{"compound": "(111)-oriented germanium in which every top surface atom carries one H atom", "system": "etch step (*Ge)SiCl3 + HCl(g) → *GeH + SiCl4(g) (HCl breaking the last Si-Ge back bond), 1.25 nm² supercell", "method": "r2SCAN+rVV10", "newly formed Ge–H bond distance in the product state [Å]": 1.54}